We ran SevenNet-0+D3(BJ) (machine-learned potential) on a neutral gallium-on-aluminum antisite defect (site 1 of 4) in Al4Ga3InP8 in No. 160 (48-atom cell, from the pure elements) and found that its defect formation energy is 0.40 eV. We ran GGA-PBEsol on a neutral Rh vacancy in RhCo5Pt2 in I4/mmm (32-atom cell, from the pure elements) and found that its defect formation energy is 1.82 eV. When a neutral hafnium vacancy (site 1 of 2) in GeHf2O8Ti in No. 47 (36-atom cell, from the pure elements) is calculated with GGA-PBEsol, the defect formation energy is 15.88 eV. We ran r2SCAN+D3(BJ)-ATM on a neutral indium vacancy (site 2 of 6) in As4In6PSb in No. 156 (36-atom cell, from the pure elements) and found that its defect formation energy is 4.34 eV. We ran r²SCAN on a neutral Rh vacancy in Mg5RhAg in P4/mmm (28-atom cell, from the pure elements) and found that its defect formation energy is 2.05 eV. We ran r2SCAN+rVV10 on a neutral antimony vacancy (next to 1 Ga and 3 In) in ordered In0.6Ga0.4Sb in No. 8 (30-atom cell, from the pure elements) and found that its defect formation energy is 2.57 eV. When a neutral cerium vacancy in CeOsSi3 in No. 107 (25-atom cell, from the pure elements) is calculated with MACE-MPA-0 (machine-learned potential), the defect formation energy is 4.33 eV. We ran MS-PBEl on a neutral tantalum-on-tungsten antisite defect (6-fold site) in As6MoTaW2 in No. 8 (30-atom cell, from the pure elements) (remark: doubtful: it includes the strain energy of another functional's geometry) and found that its defect formation energy is -0.59 eV. We ran r²SCAN on a neutral fluorine vacancy in a sheet of F2O6P2Zr (33-atom cell, from the pure elements) and found that its defect formation energy is 5.40 eV. We ran HSE on a neutral tin vacancy (site 3 of 6) in Au2CoCu3Sn6 in No. 156 (36-atom cell, from the pure elements) (remark: doubtful: it includes the strain energy of another functional's geometry) and found that its defect formation energy is 1.18 eV. We ran r²SCAN on a neutral germanium vacancy (site 2 of 9) in Ge9Si2Sn3 in No. 1 (28-atom cell, from the pure elements) and found that its defect formation energy is 2.21 eV. When a neutral F vacancy in HgMnF6 in R-3 (32-atom cell, from the pure elements) is calculated with HSE (remark: doubtful: it includes the strain energy of another functional's geometry), the defect formation energy is 2.04 eV. We ran GGA-PBEsol on a neutral rhodium-on-copper antisite defect (4-fold site) in Cu3Rh3S8 in No. 166 (28-atom cell, from the pure elements) and found that its defect formation energy is -0.28 eV. When a neutral native oxygen interstitial in Cl2Cu3H6NiO6 in No. 166 (36-atom cell, from the pure elements) is calculated with DFT-LDA (remark: doubtful: it includes the strain energy of another functional's geometry), the defect formation energy is 0.09 eV. When a neutral arsenic-on-indium antisite defect (site 7 of 7) in AsGaIn7Sb7 in No. 8 (48-atom cell, from the pure elements) is calculated with MACE-MPA-0 (machine-learned potential), the defect formation energy is 0.98 eV. We ran r²SCAN on a neutral Ga-on-P antisite in GaAlPSb in P2/m (32-atom cell, from the pure elements) and found that its defect formation energy is 0.88 eV. When a neutral antimony-on-palladium antisite defect in Pd2SbSn4 in No. 166 (28-atom cell, from the pure elements) is calculated with OFR2 (remark: doubtful: it includes the strain energy of another functional's geometry), the defect formation energy is 1.69 eV. We ran GGA-PBEsol on a neutral Pd vacancy in CaPdAu in C2/m (36-atom cell, from the pure elements) and found that its defect formation energy is 1.78 eV. When a neutral nickel vacancy (site 2 of 2) in AsMgNi2O6 in No. 146 (40-atom cell, from the pure elements) is calculated with r²SCAN (remark: doubtful), the defect formation energy is 3.65 eV. We ran PET-OMat-S (machine-learned potential) on a neutral yttrium vacancy (site 3 of 3) in Se3Y2 in No. 12 (30-atom cell, Y-rich) and found that its defect formation energy is 7.12 eV. We ran MS0 on a neutral tantalum vacancy (site 2 of 3) in PtRu6Ta5 in No. 12 (24-atom cell, from the pure elements) (remark: doubtful: it includes the strain energy of another functional's geometry) and found that its defect formation energy is 3.42 eV. We ran HSE on a neutral Cr vacancy in Ta2CrRu in Fm-3m (32-atom cell, from the pure elements) (remark: doubtful: it includes the strain energy of another functional's geometry) and found that its defect formation energy is 1.36 eV. When a neutral cadmium-on-sulfur antisite defect (next to 1 Be) in BeCd3S2Te2 in No. 160 (32-atom cell, from the pure elements) is calculated with r2SCAN+D3(BJ) (remark: doubtful: it includes the strain energy of another functional's geometry), the defect formation energy is 4.56 eV. We ran HSE on a neutral sulfur vacancy in P3SZr4 in No. 166 (32-atom cell, from the pure elements) (remark: doubtful: it includes the strain energy of another functional's geometry) and found that its defect formation energy is 2.95 eV. We ran r2SCAN+SOC on a neutral gold vacancy in AuCu2InS4 in No. 121 (32-atom cell, from the pure elements) and found that its defect formation energy is 0.91 eV. We ran DFT-LDA on a neutral native sulfur interstitial in CdS6Zn5 in No. 146 (24-atom cell, from the pure elements) and found that its defect formation energy is 1.57 eV. We ran GGA-PBEsol on a neutral gold-on-yttrium antisite defect in AuIn8Y2 in No. 65 (33-atom cell, from the pure elements) and found that its defect formation energy is 2.02 eV. We ran GGA-PBEsol on a neutral Hg vacancy in CdHgSTe in I212121 (32-atom cell, from the pure elements) and found that its defect formation energy is 1.76 eV. We ran r2SCAN+SOC on a neutral Zn vacancy (site 2 of 3) in Pt2Cu3Zn3 in Pmmm (32-atom cell, from the pure elements) (remark: doubtful: it includes the strain energy of another functional's geometry) and found that its defect formation energy is 1.08 eV. We ran PET-MAD-S 1.6+D3(BJ) (machine-learned potential) on a neutral nitrogen vacancy (site 6 of 6) in InN6Sc4Y in No. 156 (36-atom cell, from the pure elements) and found that its defect formation energy is 2.51 eV. We ran DFT-LDA on a neutral yttrium vacancy in Cu2Ga2Y in No. 139 (25-atom cell, from the pure elements) (remark: doubtful: it includes the strain energy of another functional's geometry) and found that its defect formation energy is 4.48 eV. When a neutral aluminum-on-silver antisite defect in AgAl2Cu4Ni in No. 160 (32-atom cell, from the pure elements) is calculated with HSE (remark: doubtful: it includes the strain energy of another functional's geometry), the defect formation energy is -0.62 eV.